* Ru-Al compound Ru2Al3 [I4/mmm], Si dopant on a Ru site: PBEsol on r2SCAN geometries (remark: not checked against measurements; may not be converged with the cell's size) dissolution energy of Si with elemental bulk Si and Ru as reference states 1.80 eV
* gallium arsenide GaAs, pair made of antisite Ga on the As sublattice and a Zn dopant on a Ga site, lowest-energy structure taken separately for each charge: r²SCAN (remark: the spin is unsure) minimum principal component of the elastic dipole tensor, charge state +1, Fermi level at the valence band maximum (positive for expansion) -0.3 eV, intermediate principal double-force moment of the defect (elastic dipole, positive = expansive), charge +1, Fermi level at the top of the valence band 4.8 eV, elastic dipole tensor, max. principal value (q = +1, E_F at VBM, > 0 for expansion) 4.8 eV
* monoclinic ZrO2 [P21/c], interstitial C, spin magnetic moments of 1 and 0 μB in charge states +1 and 0, respectively: HSE06 (remark: one charge is never the lowest (negative U); the host also self-traps holes; from an extrapolated curve; such barriers missed their lab check, and real ones can be far lower) classical barrier for hole capture at charge state 0 (configuration-coordinate diagram) 1.40 eV
* cyclo[CCHCH2CHCHCHCHCH] adsorbed on Al/Cu-terminated θ-CuAl2(101): r2SCAN+rVV10//rev-vdW-DF2 (remark: the same calculation in rev-vdW-DF2 missed its lab check) formation energy relative to CH4(g) and H2(g) 9.87 eV
* α-quartz SiO2 [P3221], pair made of a S dopant on an O site and a Zr dopant on a Si site, N↑ − N↓ equivalent to 0 μB at q = +2 and 1 μB at q = +1, higher-lying local minimum at q = +2: HSE06 (remark: it has rearranged away from the named sites; a lower electronic state was found; such energies were too low in their lab check) vertical emission energy for radiative electron capture at charge state +2 3.36 eV, vertical hole photoionization energy of the defect in charge state +2 4.47 eV
* nickel silicide Ni3Si [Pm-3m], Pt dissolved, element-rich limits at μ_i = μ_i(pure element) or where a vacancy formation energy reaches zero, other compounds neglected: optB86b-vdW on r2SCAN geometries (remark: the same calculation in r2SCAN missed its lab check; this route is in doubt) equilibrium E_a for Ni-vacancy-assisted diffusion from the ground-state site, Ni-rich 2.50 eV, Q (V_Ni mechanism, equilibrium, Si-rich, from the most stable site) 1.90 eV
* amorphous mixed oxide of indium, gallium and zinc in the atomic proportions 4:1:1, In atom (bonded to 5 O; to 4 O without the defect; 3.45 Å from the defect) at interstitial H (charge -1; as H on metal; nearest metals Zn at 1.7 Å, In at 1.8 Å, Ga at 2.8 Å, In at 3.3 Å and In at 3.4 Å): r²SCAN (remark: not checked against measurements; a learned potential made the glass; usually not the lowest form at this charge; without the cell's charged background, about 0.2 eV higher per unit of positive charge; with the core hole its sign may differ) initial-state In 1s core-level binding energy shift relative to the In average in the defect-free film -0.23 eV, initial-state indium 1s core-electron binding energy minus that of the same atom without the defect -0.31 eV
* wurtzite-type Al0.67Sc0.33N(0001) capacitor with Ti-terminated TiN(111) electrodes at zero bias, 8 cation planes thick, ordered alloy with zigzag chains of the rarer cation, rock-salt TiN strained to fit the film, single domain, with Y in place of all the outermost cations at its top interface, polarized away from the top interface: PBEsol on r2SCAN+rVV10 geometries (remark: not checked against measurements; the electrode is strained by up to 5.6%; carriers spilled into the film in r2SCAN+rVV10, so barriers and fields reflect a pinned band edge, not the interface) change in electron barrier height at the top interface relative to the stoichiometric interface -1.27 eV
* bare (110)-oriented molybdenum surface, surface Mo atom (bonded to 10 Mo, and to O of the adsorbate; 0.1 Å above the adsorbate-free surface's top heavy atom; one of 4 alike) beside intact adsorbed Ti(OiPr)4, at a coverage of 0.65/nm²: r2SCAN+rVV10 Mo-Mo bond length (min) 2.66 Å, maximum Mo–Mo bond length 3.21 Å, r(Mo_surf–O_ads) 2.39 Å
* (001)-oriented polar orthorhombic Hf0.5Zr0.5O2 (space group Pca2_1) between short-circuited titanium-terminated TiN(111) electrodes, 8 cation planes thick, ordered alloy, at +1% biaxial strain, rock-salt TiN strained to fit the film, abrupt single-domain model, polarization counted from cubic fluorite: LDA on r2SCAN+rVV10 geometries (remark: the same calculation in r2SCAN+rVV10 missed its lab check; includes any change in the interface's bonding) change in electron Schottky barrier height on polarization reversal (P away from minus toward the electrode) 0.04 eV
* a-In-Ga-Zn-O (In:Ga:Zn = 2:3:1) containing an O_i defect: r²SCAN (remark: a learned potential made the glass; not checked against measurements; it may sooner change its charge at most sites; a lower hop is often missed) standard deviation over sites of the lowest single-hop barrier (charge 0, the O-O bond passes to another pair of O) 0.26 eV
* monoclinic Ga2O3, pair made of a Be dopant on a Ga site and an O vacancy, net charge +1, O and Ga sites with O–Ga bond lengths of 1.84–1.94 Å (×3) and 1.84–1.87 Å (×4) respectively: r²SCAN (remark: such values missed their lab check) ΔE_B(O 1s) relative to the perfect crystal (initial state, mean of 2 atoms 1.9 Å from the defect centre) -0.05 eV, initial-state chemical shift of the oxygen 1s binding energy for one atom 2.2 Å from the centre of the defect, referenced to the perfect lattice -0.20 eV, ΔE_B(O 1s) relative to the perfect crystal (initial state, mean of 2 atoms 3.1 Å from the defect centre) 0.61 eV, initial-state chemical shift of the oxygen 1s binding energy for one atom 3.7 Å from the centre of the defect, referenced to the perfect lattice 0.92 eV, ΔE_B(O 1s) relative to the perfect crystal (initial state, mean of 2 atoms 3.8 Å from the defect centre) 0.55 eV, initial-state chemical shift of the oxygen 1s binding energy for one atom 3.9 Å from the centre of the defect, referenced to the perfect lattice 0.26 eV